DFT results

1. C replacing Si at the coincidence heterointerface of the tetragonal polymorph of WSi<sub>2</sub>, (110) face, and the N-terminated (111) face of TiN, 1 solute per 0.71 nm², 4:9 surface unit cell match, twist angle 0.2°, TiN strain 1.2% and 0.4%: DFT (r2SCAN) (remark: not checked against measurements; an idealized interface, with no sites tried inside the TiN; the fracture surfaces are metastable) free-surface segregation energy from a substitutional site in bulk WSi2 (negative if bound) (solute on the WSi2 fracture surface) -2.98 eV
2. Ti occupying Si sites at the coincidence-lattice interface of tetragonal WSi<sub>2</sub>(110) against Ta-terminated TaN(0001) (WC structure), 1 solute per 0.71 nm², 4:9 surface unit cell match, twist angle 0.2°, TaN strain 3.1% and 2.3%: DFT (r2SCAN) (remark: not checked against measurements; an idealized interface, with no sites tried inside the TaN; the host has moments that may be an artifact; the conductor would break within itself first) free-surface segregation energy from a substitutional site in bulk WSi2 (negative if bound) (solute on the TaN fracture surface) -0.11 eV